At the r2SCAN shifted to the HSE06 gap level, CdCr2Se3S [Imm2] shows a n∞ of 2.93, a high-frequency dielectric constant of 8.56, a n at 589 nm of 3.65, a double refraction at long wavelengths of 0.008, a 589 nm birefringence of 0.063 and an optical absorption edge at 1 μm⁻¹ (direct transitions only) of 1.91 eV.
According to r2SCAN+rVV10 shifted to the HSE06 gap, SrYAgTeSe2 [Cmcm] has a n∞ of 2.63, a high-frequency dielectric constant of 6.90, a n at 589 nm of 2.87, a double refraction at long wavelengths of 0.039, a 589 nm birefringence of 0.065 and an optical absorption edge at 1 μm⁻¹ (direct transitions only) of 2.69 eV.
At the r2SCAN shifted to the HSE06 gap level, LiAl(PO4)F [P-1] shows a n∞ of 1.57, a high-frequency dielectric constant of 2.45, a n at 589 nm of 1.57, a double refraction at long wavelengths of 0.015, a 589 nm birefringence of 0.015 and a Vd of 100. As measured, LiAl(PO4)F (P-1) has a refractive index of 1.6 (amblygonite, at 589 nm, single listed index) and a size of the birefringence of 0.03 (amblygonite, single crystal, at 589 nm).
According to r2SCAN+rVV10 shifted to the HSE06 gap, NbOCl2 [C2] has a n∞ of 2.27, a high-frequency dielectric constant of 5.17, a n at 589 nm of 2.46, a double refraction at long wavelengths of 0.483, a 589 nm birefringence of 0.728 and an optical absorption edge at 1 μm⁻¹ (direct transitions only) of 2.05 eV.
At the r2SCAN+rVV10 shifted to the HSE06 gap level, RbLi2As [Pmmn] shows a n∞ of 2.38, a high-frequency dielectric constant of 5.65, a n at 589 nm of 2.74, a double refraction at long wavelengths of 0.084, a 589 nm birefringence of 0.342 and an optical absorption edge at 1 μm⁻¹ (direct transitions only) of 1.85 eV.
At the r2SCAN shifted to the HSE06 gap level, Nowotny chimney-ladder Tc4Si7 shows a n∞ of 4.25, a high-frequency dielectric constant of 18.1, a n at 589 nm of 5.81, a double refraction at long wavelengths of 0.340, a 589 nm birefringence of 0.494 and an optical absorption edge at 1 μm⁻¹ (direct transitions only) of 1.87 eV.
At the r2SCAN shifted to the HSE06 gap level, Sr2ZrTiO6 [I4/m] shows a n∞ of 2.09, a high-frequency dielectric constant of 4.37, a n at 589 nm of 2.15, a double refraction at long wavelengths of 0.009, a 589 nm birefringence of 0.009 and a Vd of 26.
According to r2SCAN shifted to the HSE06 gap, Ga4GeS7 [Pc] has a n∞ of 2.37, a high-frequency dielectric constant of 5.61, a n at 589 nm of 2.49, a double refraction at long wavelengths of 0.079, a 589 nm birefringence of 0.104 and a Vd of 15.
According to r2SCAN shifted to the HSE06 gap, NiAs-type BaO [P63/mmc] has a n∞ of 1.99, a high-frequency dielectric constant of 3.98, a n at 589 nm of 2.04, a double refraction at long wavelengths of 0.005, a 589 nm birefringence of 0.014 and a Vd of 27. In experiments on BaO (Fm-3m), the refractive index is 1.98 (at 589 nm, made by fusion) and the electronic permittivity is 4 (square of refractive index).
At the r2SCAN+rVV10 shifted to the HSE06 gap level, Sr3AlSb3 [Cmce] shows a n∞ of 3.04, a high-frequency dielectric constant of 9.25, a n at 589 nm of 3.74, a double refraction at long wavelengths of 0.110, a 589 nm birefringence of 0.194 and an optical absorption edge at 1 μm⁻¹ (direct transitions only) of 1.47 eV.
At the r2SCAN shifted to the HSE06 gap level, AgVO3 [R-3] shows a n∞ of 2.61, a high-frequency dielectric constant of 6.83, a n at 589 nm of 2.88, a double refraction at long wavelengths of 0.210, a 589 nm birefringence of 0.269 and a Vd of 6.2.
At the r2SCAN shifted to the HSE06 gap level, BaScO(AsO4) [C2/c] shows a n∞ of 1.82, a high-frequency dielectric constant of 3.32, a n at 589 nm of 1.85, a double refraction at long wavelengths of 0.124, a 589 nm birefringence of 0.135 and a Vd of 44.
According to r2SCAN shifted to the HSE06 gap, Zn2GeSe4 [I-4] has a n∞ of 2.64, a high-frequency dielectric constant of 6.98, a n at 589 nm of 2.97, a double refraction at long wavelengths of 0.041, a 589 nm birefringence of 0.030 and an optical absorption edge at 1 μm⁻¹ (direct transitions only) of 2.07 eV.
At the r2SCAN shifted to the HSE06 gap level, BaIn(BF4)F2 [P1] shows a n∞ of 1.63, a high-frequency dielectric constant of 2.64, a n at 589 nm of 1.66, a double refraction at long wavelengths of 0.024, a 589 nm birefringence of 0.035 and a Vd of 26.
At the r2SCAN shifted to the HSE06 gap level, Sr2InTaO6 [I4/m] shows a n∞ of 1.97, a high-frequency dielectric constant of 3.87, a n at 589 nm of 2.00, a double refraction at long wavelengths of 0.016, a 589 nm birefringence of 0.017 and a Vd of 40.
According to r2SCAN+U+rVV10 shifted to the HSE06 gap, Fe2O(CO3)2 [C2/c] has a n∞ of 1.80, a high-frequency dielectric constant of 3.25, a n at 589 nm of 1.86, a double refraction at long wavelengths of 0.081, a 589 nm birefringence of 0.113 and a Vd of 20.
At the r2SCAN+U shifted to the HSE06 gap level, LiFeGaF6 [P42nm] shows a n∞ of 1.49, a high-frequency dielectric constant of 2.21, a n at 589 nm of 1.50, a double refraction at long wavelengths of 0.019, a 589 nm birefringence of 0.019 and a Vd of 78.
At the r2SCAN+U+rVV10 shifted to the HSE06 gap level, C6H10BaNiO11 [Cc] shows a n∞ of 1.60, a high-frequency dielectric constant of 2.56, a n at 589 nm of 1.62, a double refraction at long wavelengths of 0.103, a 589 nm birefringence of 0.110 and a Vd of 55.
According to r2SCAN+rVV10 shifted to the HSE06 gap, CsAuSe3 [C2/c] has a n∞ of 2.63, a high-frequency dielectric constant of 6.89, a n at 589 nm of 3.17, a double refraction at long wavelengths of 0.381, a 589 nm birefringence of 0.673 and an optical absorption edge at 1 μm⁻¹ (direct transitions only) of 2.09 eV.
According to r2SCAN shifted to the HSE06 gap, Cm2H4Se [R-3m] has a n∞ of 2.74, a high-frequency dielectric constant of 7.52, a n at 589 nm of 3.14, a double refraction at long wavelengths of 0.097, a 589 nm birefringence of 0.361 and an optical absorption edge at 1 μm⁻¹ (direct transitions only) of 2.24 eV.
According to r2SCAN+rVV10 shifted to the HSE06 gap, C5H6N2OS [P2_1/c] has a n∞ of 1.86, a high-frequency dielectric constant of 3.47, a n at 589 nm of 1.94, a double refraction at long wavelengths of 0.447, a 589 nm birefringence of 0.513 and a Vd of 15.
According to r2SCAN+rVV10 shifted to the HSE06 gap, Tl4PbSe3 [P4/ncc] has a n∞ of 3.89, a high-frequency dielectric constant of 15.1, a n at 589 nm of 4.82, a double refraction at long wavelengths of 0.026, a 589 nm birefringence of 0.171 and an optical absorption edge at 1 μm⁻¹ (direct transitions only) of 1.22 eV.
At the r2SCAN shifted to the HSE06 gap level, Y2MnS4 [Cmc21] shows a n∞ of 2.50, a high-frequency dielectric constant of 6.23, a n at 589 nm of 2.65, a double refraction at long wavelengths of 0.068, a 589 nm birefringence of 0.085 and an optical absorption edge at 1 μm⁻¹ (direct transitions only) of 2.63 eV.
According to r2SCAN shifted to the HSE06 gap, Rb2Li2PuO6 [R-3m] has a n∞ of 1.95, a high-frequency dielectric constant of 3.79, a n at 589 nm of 2.05, a double refraction at long wavelengths of 0.018, a 589 nm birefringence of 0.004 and an optical absorption edge at 1 μm⁻¹ (direct transitions only) of 2.56 eV.